Relaxed structures from a DFT study of B on Si's site next to Ti on Si's site in Si3N4 (P63/m)

They can include metastable forms and reference structures, such as a clean host or a free molecule. Learned potentials proposed many of the starting structures, and made any amorphous part.

A periodic cell (BN96Si70Ti, charge -2, net moment 1 μB), relaxed in DD-r2SCAN (24.8% exact exchange):
168
Lattice="0 -13.1054 0 11.3496 -6.5527 0 -3.7832 6.5527 11.5686" pbc="T T T"
Si 7.349 -10.462 0.643
N 8.58 -15.266 0.713
Si 5.348 -14.633 0.71
Si 9.983 -14.25 0.709
N 5.104 -12.941 0.682
N 1.364 -11.146 0.73
N 8.943 -11.146 0.69
Si -0.203 -10.427 0.737
N 0.017 -8.725 0.72
N 4.793 -8.715 0.723
N 7.56 -8.745 0.695
Si 1.607 -8.059 0.734
Si 9.133 -8.068 0.739
N 1.405 -6.344 0.72
N 8.971 -6.343 0.74
N 5.156 -4.6 0.729
Si 3.578 -3.912 0.727
N 1 -2.16 0.73
N 3.769 -2.207 0.722
Si 2.404 -1.156 0.731
Si 6.187 -7.701 0.8
N 6.449 -10.986 1.923
N 9.955 -13.312 2.15
Si 5.122 -11.965 2.127
N -0.009 -4.359 2.148
N 10.33 -17.444 2.17
Si 7.767 -15.764 2.163
N 6.192 -15.051 2.16
N 2.368 -13.31 2.174
Si 2.188 -11.587 2.182
Si 9.735 -11.584 2.183
N 3.754 -10.917 2.181
Si 4.052 -9.209 2.203
N 2.447 -8.498 2.179
N 9.959 -8.498 2.185
N 6.108 -6.781 2.249
Si 1.357 -5.391 2.164
Si 8.949 -5.377 2.177
Si 5.977 -5.087 2.188
N 2.766 -4.392 2.167
N 7.557 -4.365 2.163
Si 0.178 -2.652 2.177
N 8.574 -15.261 3.611
Si 5.362 -14.598 3.613
Si 9.973 -14.237 3.609
N 5.175 -12.886 3.614
N 1.34 -11.154 3.624
N 8.951 -11.174 3.611
Si -0.22 -10.422 3.626
Ti 7.107 -10.288 3.612
N 4.941 -8.753 3.613
N 0.007 -8.719 3.617
N 7.48 -8.419 3.612
Si 1.598 -8.052 3.611
Si 9.085 -7.997 3.618
B 6.22 -7.625 3.612
N 1.385 -6.337 3.607
N 9.082 -6.269 3.621
N 5.155 -4.554 3.608
Si 3.577 -3.885 3.605
N 1 -2.162 3.618
N 3.775 -2.174 3.612
Si 2.395 -1.148 3.622
Si 4.051 -9.21 5.023
N 2.446 -8.499 5.044
N 6.109 -6.782 4.973
Si 5.978 -5.088 5.027
Si -1.614 -5.03 5.038
N 2.766 -4.393 5.041
Si 5.121 -11.965 5.102
Si 2.186 -11.588 5.065
N 3.752 -10.917 5.056
N -1.395 -6.758 5.069
Si 1.357 -5.391 5.05
Si 8.95 -5.377 5.064
N -0.009 -4.359 5.077
N 7.558 -4.366 5.061
Si 0.179 -2.651 5.06
Si 7.766 -2.659 5.059
N -1.391 -1.945 5.052
N 6.193 -1.945 5.065
N 2.368 -0.205 5.07
N -1.019 2.214 5.084
N 6.448 -10.986 5.3
Si 6.188 -7.702 6.422
N 8.581 -15.267 6.509
N 5.103 -12.94 6.548
N 1.361 -11.15 6.521
N 8.942 -11.144 6.53
Si -0.204 -10.428 6.521
N 0.015 -8.726 6.516
N 4.792 -8.715 6.502
N 7.561 -8.745 6.53
Si 1.605 -8.06 6.488
Si 9.135 -8.068 6.499
Si -1.369 -7.697 6.506
N 1.402 -6.346 6.492
N 8.976 -6.342 6.504
N 5.16 -4.598 6.484
Si 3.58 -3.913 6.477
N 1 -2.158 6.508
N 3.77 -2.206 6.5
Si 5.348 -1.527 6.516
Si 2.405 -1.155 6.516
Si 7.348 -10.461 6.58
Si 3.999 -9.215 7.935
N 2.418 -8.516 7.943
N 6.174 -6.767 7.911
Si 1.374 -5.408 7.938
Si 5.993 -5.055 7.923
N 2.776 -4.405 7.917
N 7.574 -4.37 7.945
Si -2.405 1.147 7.949
Si 5.156 -11.967 7.97
N 6.559 -10.966 8.033
N 3.784 -10.924 7.959
N -1.398 -6.76 7.962
Si -1.578 -5.04 7.96
N 0.007 -4.368 7.964
Si 0.207 -2.658 7.956
Si 7.776 -2.663 7.953
N -1.37 -1.958 7.953
N 6.197 -1.966 7.959
N 2.373 -0.213 7.97
Si 2.204 1.504 7.96
N -1.012 2.169 7.962
Si 3.586 -3.905 9.349
Si 7.366 -10.452 9.439
N -0.001 -8.744 9.403
N 4.796 -8.715 9.388
N 7.571 -8.743 9.409
Si 1.583 -8.07 9.386
Si -1.375 -7.705 9.404
Si 6.197 -7.705 9.365
N 1.39 -6.359 9.377
N -2.401 -4.592 9.418
N 5.168 -4.597 9.368
N 1.012 -2.166 9.405
N 3.784 -2.194 9.382
Si -2.197 -1.517 9.401
Si 5.364 -1.517 9.408
Si 2.411 -1.155 9.426
N -2.378 0.202 9.396
N 5.176 0.197 9.423
N 1.373 1.952 9.409
Si -0.203 2.654 9.407
N -2.773 4.388 9.403
N 3.786 -10.921 10.844
Si 3.995 -9.214 10.836
N 2.412 -8.522 10.834
N 6.174 -6.763 10.819
Si 1.376 -5.415 10.829
Si 5.988 -5.045 10.828
N 0.006 -4.371 10.849
N 2.779 -4.416 10.758
N 7.573 -4.369 10.829
N -1.362 -1.959 10.847
Si -2.409 1.146 10.842
N -1.01 2.154 10.846
Si 5.159 -11.959 10.863
N 6.554 -10.939 10.875
N -1.41 -6.764 10.851
Si -1.574 -5.044 10.86
Si 0.218 -2.662 10.859
Si 7.769 -2.66 10.852
N 6.194 -1.96 10.854
N 2.386 -0.214 10.877
Si 2.205 1.498 10.86

A periodic cell (BN96Si70Ti, net moment 1 μB), relaxed in r2SCAN:
168
Lattice="0 -13.173 0 11.4081 -6.5865 0 -3.8027 6.5865 11.6245" pbc="T T T"
N 8.624 -15.347 0.718
Si 5.384 -14.712 0.714
Si 10.028 -14.326 0.71
N 5.158 -12.998 0.695
N 1.371 -11.201 0.73
N 8.98 -11.21 0.701
Si -0.204 -10.48 0.73
Si 7.389 -10.523 0.671
N 0.013 -8.768 0.717
N 4.825 -8.774 0.73
Si 1.609 -8.098 0.733
Si 9.198 -8.095 0.743
N 1.408 -6.375 0.726
N 9.017 -6.374 0.741
N 5.179 -4.643 0.743
Si 3.596 -3.931 0.732
N 1.008 -2.167 0.734
N 3.795 -2.215 0.727
Si 2.423 -1.159 0.732
N 7.604 -8.796 0.809
Si 6.207 -7.74 0.808
N 6.505 -11.048 2.031
Si 5.117 -12.052 2.146
N 10.387 -17.539 2.175
Si 7.808 -15.846 2.173
N 6.227 -15.132 2.172
N 2.395 -13.373 2.183
N 9.992 -13.376 2.166
Si 9.811 -11.651 2.168
Si 2.195 -11.645 2.189
N 3.781 -10.967 2.193
Si 4.057 -9.248 2.209
N 2.457 -8.537 2.188
N 10.024 -8.538 2.199
Si 1.374 -5.423 2.176
Si 8.996 -5.392 2.177
Si 6.008 -5.11 2.206
N -0.007 -4.379 2.169
N 2.777 -4.409 2.181
N 7.594 -4.391 2.176
Si 0.204 -2.666 2.187
N 6.15 -6.833 2.284
N 8.619 -15.345 3.629
Si 5.392 -14.693 3.631
Si 10.024 -14.321 3.625
N 5.196 -12.965 3.632
N 1.353 -11.207 3.641
N 8.997 -11.193 3.626
Si -0.217 -10.477 3.64
Ti 7.247 -10.424 3.628
N 0.007 -8.764 3.629
N 4.964 -8.78 3.63
N 7.537 -8.5 3.631
Si 1.602 -8.091 3.628
Si 9.226 -7.995 3.636
B 6.16 -7.665 3.629
N 1.392 -6.369 3.627
N 9.109 -6.296 3.637
N 5.175 -4.588 3.628
Si 3.591 -3.906 3.627
N 1.014 -2.165 3.637
N 3.797 -2.189 3.634
Si 2.42 -1.147 3.64
N 6.15 -6.833 4.975
Si 6.009 -5.111 5.049
Si 5.117 -12.051 5.117
Si 2.195 -11.646 5.093
N 3.78 -10.967 5.076
Si 4.057 -9.248 5.051
N 2.457 -8.538 5.068
N -1.417 -6.788 5.083
Si 1.373 -5.423 5.077
Si 8.997 -5.392 5.096
Si -1.597 -5.063 5.085
N -0.007 -4.378 5.092
N 2.777 -4.408 5.072
N 7.594 -4.391 5.084
Si 0.205 -2.665 5.086
Si 7.808 -2.673 5.085
N -1.383 -1.95 5.074
N 6.227 -1.96 5.09
N 2.396 -0.201 5.099
N -1.021 2.22 5.104
N 6.505 -11.047 5.225
N 8.623 -15.347 6.54
N 0.012 -8.768 6.538
N 4.826 -8.775 6.529
N 7.605 -8.795 6.454
Si 1.609 -8.099 6.522
Si 9.199 -8.094 6.53
Si -1.38 -7.739 6.537
Si 6.207 -7.74 6.451
N 1.407 -6.376 6.526
N 9.018 -6.372 6.534
N 5.18 -4.643 6.512
Si 3.597 -3.932 6.519
N 1.009 -2.165 6.54
N 3.796 -2.215 6.545
Si 5.384 -1.538 6.548
N 5.159 -12.997 6.568
N 1.37 -11.206 6.554
N 8.98 -11.205 6.55
Si -0.205 -10.481 6.553
Si 7.388 -10.521 6.585
Si 2.423 -1.159 6.552
N 6.211 -6.81 7.938
Si 5.176 -12.028 8.008
N 3.802 -10.982 7.994
N 6.587 -11.011 8.032
Si 4.015 -9.265 7.977
N 2.432 -8.557 7.98
N -1.409 -6.795 7.995
Si 1.38 -5.434 7.979
Si -1.588 -5.071 8
Si 6.022 -5.084 7.961
N 0.001 -4.389 7.994
N 2.786 -4.419 7.97
N 7.609 -4.394 7.985
Si 0.208 -2.672 7.994
Si 7.816 -2.677 7.994
N -1.383 -1.971 7.984
N 6.226 -1.98 8.001
N 2.396 -0.216 8.014
Si -2.417 1.158 7.993
Si 2.211 1.51 8.004
N -1.017 2.181 8
N 0.001 -8.788 9.445
N 4.821 -8.763 9.431
N 7.609 -8.788 9.416
Si 1.592 -8.111 9.432
Si -1.382 -7.746 9.448
Si 6.224 -7.747 9.407
N 1.403 -6.388 9.427
N 5.185 -4.631 9.415
Si 3.6 -3.927 9.412
Si -2.209 -1.519 9.444
N -2.392 0.204 9.443
Si 7.401 -10.506 9.465
N -2.422 -4.619 9.455
N 1.014 -2.176 9.45
N 3.804 -2.207 9.47
Si 5.393 -1.524 9.456
Si 2.42 -1.162 9.476
N 5.212 0.199 9.462
N 1.377 1.954 9.461
Si -0.205 2.667 9.454
N -2.79 4.412 9.45
N 2.785 -4.427 10.849
Si 5.186 -12.016 10.908
N 3.805 -10.98 10.898
N 6.587 -10.992 10.912
Si 4.015 -9.262 10.888
N 2.426 -8.565 10.887
N -1.412 -6.798 10.902
N 6.202 -6.8 10.869
Si 1.374 -5.442 10.88
Si -1.589 -5.072 10.907
Si 6.018 -5.076 10.874
N 0.001 -4.394 10.901
N 7.606 -4.391 10.891
Si 0.212 -2.678 10.906
Si 7.812 -2.675 10.905
N -1.371 -1.967 10.898
N 6.22 -1.976 10.914
N 2.408 -0.223 10.944
Si -2.421 1.154 10.896
Si 2.217 1.504 10.917
N -1.017 2.169 10.901

A periodic cell (BN96Si70Ti, charge -1), relaxed in r2SCAN:
168
Lattice="0 -13.173 0 11.4081 -6.5865 0 -3.8027 6.5865 11.6245" pbc="T T T"
N 8.624 -15.348 0.719
Si 5.384 -14.709 0.715
Si 10.028 -14.324 0.714
N 5.16 -12.996 0.694
N 1.371 -11.201 0.732
N 8.977 -11.207 0.7
Si -0.207 -10.483 0.737
Si 7.385 -10.504 0.661
N 0.012 -8.769 0.729
N 4.824 -8.767 0.728
N 7.604 -8.79 0.717
Si 1.61 -8.1 0.737
Si 9.187 -8.106 0.737
N 1.409 -6.375 0.727
N 9.019 -6.377 0.74
N 5.18 -4.639 0.74
Si 3.599 -3.931 0.732
N 1.009 -2.168 0.732
N 3.796 -2.214 0.725
Si 2.421 -1.16 0.732
Si 6.221 -7.742 0.802
N 6.5 -11.022 2.011
Si 5.136 -12.036 2.142
N 10.384 -17.546 2.18
Si 7.808 -15.853 2.174
N 6.229 -15.131 2.172
N 2.392 -13.375 2.183
N 9.991 -13.373 2.168
Si 2.2 -11.645 2.19
Si 9.801 -11.643 2.174
N 3.781 -10.968 2.19
Si 4.066 -9.247 2.211
N 2.459 -8.539 2.19
N 10.016 -8.544 2.193
Si 1.37 -5.42 2.176
Si 8.991 -5.41 2.185
Si 6.009 -5.128 2.205
N -0.009 -4.379 2.166
N 2.778 -4.409 2.179
N 7.594 -4.395 2.175
Si 0.191 -2.661 2.186
N 6.163 -6.839 2.275
N 8.62 -15.348 3.629
Si 5.394 -14.683 3.63
Si 10.022 -14.319 3.627
N 5.208 -12.955 3.631
N 1.353 -11.207 3.64
N 8.995 -11.19 3.628
Si -0.22 -10.48 3.641
Ti 7.24 -10.368 3.629
N 0.006 -8.766 3.633
N 4.965 -8.789 3.631
N 7.537 -8.544 3.631
Si 1.603 -8.093 3.629
Si 9.163 -8.04 3.636
B 6.225 -7.695 3.63
N 1.391 -6.369 3.626
N 9.1 -6.318 3.638
N 5.177 -4.595 3.627
Si 3.597 -3.908 3.625
N 1.009 -2.166 3.636
N 3.799 -2.187 3.631
Si 2.416 -1.151 3.639
N 6.163 -6.839 4.985
Si 6.01 -5.128 5.05
Si 5.135 -12.036 5.121
Si 2.199 -11.646 5.091
N 3.78 -10.968 5.079
Si 4.066 -9.247 5.051
N 2.458 -8.54 5.068
N -1.418 -6.786 5.085
Si 1.37 -5.42 5.076
Si 8.992 -5.409 5.091
Si -1.607 -5.056 5.082
N -0.009 -4.378 5.095
N 2.778 -4.41 5.069
N 7.594 -4.396 5.085
Si 0.191 -2.66 5.086
Si 7.807 -2.681 5.084
N -1.392 -1.957 5.079
N 6.229 -1.957 5.087
N 2.392 -0.202 5.096
N -1.024 2.213 5.103
N 6.499 -11.021 5.247
N 8.624 -15.349 6.538
Si -0.208 -10.484 6.55
N 0.011 -8.77 6.538
N 4.824 -8.767 6.533
N 7.605 -8.789 6.546
Si 1.609 -8.101 6.521
Si 9.189 -8.105 6.537
Si -1.381 -7.738 6.535
Si 6.221 -7.742 6.459
N 1.406 -6.377 6.524
N 9.022 -6.376 6.538
N 5.182 -4.638 6.513
Si 3.6 -3.932 6.515
N 1.009 -2.167 6.541
N 3.796 -2.214 6.535
Si 5.384 -1.535 6.545
Si 2.422 -1.16 6.549
N 5.16 -12.996 6.569
N 1.369 -11.205 6.551
N 8.976 -11.204 6.554
Si 7.384 -10.503 6.597
N 6.206 -6.804 7.95
Si 5.179 -12.026 8.01
N 3.802 -10.981 7.995
N 6.587 -11.014 8.046
Si 4.019 -9.263 7.976
N 2.431 -8.557 7.98
N -1.409 -6.794 7.995
Si 1.38 -5.434 7.977
Si -1.591 -5.068 7.999
Si 6.021 -5.082 7.963
N 0.002 -4.39 7.996
N 2.787 -4.422 7.963
N 7.61 -4.393 7.986
Si 0.209 -2.671 7.996
Si 7.817 -2.678 7.992
N -1.376 -1.969 7.993
N 6.23 -1.976 7.997
N 2.392 -0.213 8.009
Si -2.418 1.154 7.991
Si 2.212 1.513 8.001
N -1.018 2.181 7.999
N 0 -8.787 9.445
N 4.821 -8.761 9.433
N 7.609 -8.786 9.45
Si 1.592 -8.111 9.432
Si -1.381 -7.745 9.447
Si 6.227 -7.744 9.413
N 1.4 -6.389 9.425
N 5.187 -4.624 9.417
Si 3.6 -3.923 9.406
N 3.804 -2.205 9.437
Si -2.209 -1.522 9.449
N -2.391 0.204 9.444
N -2.786 4.411 9.448
Si 7.4 -10.503 9.474
N -2.421 -4.618 9.458
N 1.018 -2.177 9.451
Si 5.393 -1.525 9.452
Si 2.424 -1.16 9.472
N 5.208 0.198 9.463
N 1.378 1.961 9.457
Si -0.206 2.668 9.452
N 2.787 -4.431 10.836
Si 5.185 -12.02 10.912
N 3.804 -10.979 10.897
N 6.586 -10.994 10.919
Si 4.016 -9.263 10.888
N 2.427 -8.563 10.887
N -1.412 -6.797 10.902
N 6.2 -6.796 10.875
Si 1.378 -5.44 10.878
Si -1.588 -5.07 10.909
Si 6.015 -5.072 10.878
N 0.002 -4.394 10.901
N 7.607 -4.391 10.89
Si 0.216 -2.675 10.91
Si 7.812 -2.673 10.903
N -1.37 -1.968 10.902
N 6.228 -1.972 10.905
N 2.401 -0.217 10.934
Si -2.422 1.154 10.896
Si 2.215 1.504 10.915
N -1.017 2.169 10.901

A periodic cell (BN96Si70Ti, charge -2, net moment 1 μB), relaxed in r2SCAN:
168
Lattice="0 -13.173 0 11.4081 -6.5865 0 -3.8027 6.5865 11.6245" pbc="T T T"
Si 7.392 -10.511 0.642
N 8.624 -15.344 0.717
Si 5.377 -14.706 0.714
Si 10.033 -14.322 0.714
N 5.135 -13.005 0.69
N 1.372 -11.203 0.735
N 8.99 -11.202 0.692
Si -0.204 -10.482 0.742
N 0.016 -8.77 0.726
N 4.818 -8.758 0.728
N 7.601 -8.788 0.697
Si 1.614 -8.101 0.738
Si 9.181 -8.108 0.741
N 1.411 -6.377 0.723
N 9.019 -6.375 0.742
N 5.182 -4.626 0.733
Si 3.596 -3.932 0.73
N 1.004 -2.17 0.734
N 3.789 -2.217 0.726
Si 2.416 -1.161 0.735
Si 6.22 -7.74 0.803
N 6.489 -11.039 1.929
Si 5.155 -12.021 2.146
N 10.383 -17.538 2.182
Si 7.806 -15.847 2.173
N 6.224 -15.132 2.17
N 2.38 -13.378 2.185
N 10.002 -13.378 2.161
Si 2.201 -11.647 2.193
Si 9.781 -11.642 2.195
N 3.775 -10.972 2.192
Si 4.071 -9.255 2.214
N 2.459 -8.54 2.19
N 10.008 -8.543 2.195
Si 1.362 -5.419 2.174
Si 8.994 -5.408 2.189
Si 6.008 -5.116 2.199
N -0.012 -4.382 2.161
N 2.778 -4.416 2.177
N 7.596 -4.389 2.174
Si 0.178 -2.666 2.188
N 6.143 -6.819 2.261
N 8.618 -15.341 3.629
Si 5.39 -14.678 3.63
Si 10.023 -14.311 3.627
N 5.206 -12.959 3.632
N 1.348 -11.21 3.641
N 8.985 -11.228 3.628
Si -0.22 -10.477 3.644
Ti 7.127 -10.352 3.629
N 0.006 -8.764 3.635
N 4.965 -8.794 3.631
N 7.512 -8.478 3.629
Si 1.605 -8.093 3.629
Si 9.127 -8.047 3.636
B 6.25 -7.67 3.63
N 1.391 -6.37 3.625
N 9.121 -6.309 3.638
N 5.18 -4.582 3.625
Si 3.595 -3.908 3.622
N 1.004 -2.171 3.636
N 3.793 -2.189 3.629
Si 2.408 -1.154 3.639
Si 4.07 -9.256 5.047
N 6.144 -6.82 4.996
Si 5.153 -12.021 5.118
Si 2.2 -11.648 5.09
N 3.773 -10.972 5.08
N 2.458 -8.541 5.068
N -1.407 -6.791 5.092
Si 1.362 -5.419 5.075
Si 8.995 -5.408 5.088
Si -1.627 -5.054 5.062
Si 6.009 -5.117 5.051
N -0.012 -4.381 5.1
N 2.779 -4.417 5.065
N 7.597 -4.39 5.085
Si 0.179 -2.665 5.084
Si 7.806 -2.674 5.084
N -1.4 -1.957 5.077
N 6.225 -1.958 5.089
N 2.38 -0.205 5.094
N -1.025 2.221 5.107
N 6.489 -11.039 5.329
N 8.625 -15.346 6.54
N 0.014 -8.771 6.546
N 4.817 -8.758 6.533
Si 1.612 -8.101 6.52
Si 9.183 -8.108 6.532
Si -1.377 -7.736 6.537
Si 6.22 -7.741 6.455
N 1.407 -6.379 6.524
N 9.024 -6.375 6.536
N 5.186 -4.625 6.515
Si 3.599 -3.933 6.508
N 1.005 -2.168 6.538
N 3.79 -2.217 6.53
Si 5.377 -1.532 6.546
Si 2.418 -1.161 6.546
N 5.133 -13.004 6.575
N 1.368 -11.207 6.551
N 8.99 -11.2 6.564
Si -0.206 -10.483 6.552
Si 7.391 -10.511 6.616
N 7.602 -8.788 6.563
Si 5.185 -12.028 8.006
N 3.805 -10.98 7.997
Si 4.02 -9.262 7.974
N 2.431 -8.559 7.982
N -1.405 -6.795 8
N 6.205 -6.802 7.95
Si 1.382 -5.435 7.977
Si -1.585 -5.066 7.999
Si 6.023 -5.081 7.961
N 0.008 -4.39 8.003
N 2.791 -4.428 7.954
N 7.613 -4.392 7.983
Si 0.209 -2.671 7.995
Si 7.816 -2.676 7.991
N -1.375 -1.967 7.992
N 6.23 -1.975 7.997
N 2.385 -0.214 8.007
Si -2.417 1.153 7.987
Si 2.216 1.513 7.998
N -1.016 2.18 8
N 6.594 -11.02 8.072
N 0 -8.788 9.449
N 4.82 -8.758 9.434
Si 1.592 -8.11 9.432
Si -1.382 -7.744 9.45
Si 6.229 -7.744 9.411
N 1.399 -6.391 9.424
N 5.194 -4.62 9.413
Si 3.605 -3.924 9.393
N 3.804 -2.204 9.426
Si -2.208 -1.524 9.447
N -2.39 0.203 9.441
N -2.787 4.411 9.448
Si 7.405 -10.506 9.486
N 7.61 -8.787 9.456
N -2.413 -4.615 9.465
N 1.018 -2.176 9.45
Si 5.392 -1.523 9.452
Si 2.423 -1.16 9.47
N 5.204 0.199 9.467
N 1.38 1.963 9.453
Si -0.204 2.668 9.452
N 2.794 -4.436 10.81
Si 5.186 -12.02 10.915
N 3.806 -10.977 10.897
N 6.588 -10.995 10.929
Si 4.015 -9.26 10.889
N 2.425 -8.565 10.887
N -1.418 -6.798 10.904
N 6.205 -6.797 10.872
Si 1.385 -5.442 10.884
Si -1.581 -5.07 10.914
Si 6.019 -5.071 10.88
N 0.007 -4.394 10.903
N 7.612 -4.391 10.881
Si 0.219 -2.676 10.912
Si 7.81 -2.673 10.904
N -1.368 -1.968 10.9
N 6.228 -1.969 10.905
N 2.398 -0.215 10.929
Si -2.421 1.153 10.894
Si 2.216 1.506 10.912
N -1.014 2.165 10.898
